DFT results

At the rSCAN level, NbTaO$_{5}$ [Pm] (remark: doubtful: it includes the strain energy of another functional's geometry) shows a formation energy of -2.93 eV/atom.